DFT results

cubic Y2O3 [Ia-3], Sn on Y's site, charge -2, spin 1/2, on the Y site with 6 O at a mean 2.28 Å, about C3 symmetry, nucleus: Y with 6 O at 2.25 to 2.32 Å, 5.9 Å from the atom with the most spin, mean of 3 alike by PBEsol on HSE06 geometries (remark: this charge is never the stable one; the isotropic part lacks core polarization) => ⁸⁹Y Fermi contact coupling a_iso -0.78 MHz, ⁸⁹Y uniaxial hyperfine constant (A∥ − a_iso)/2 -0.10 MHz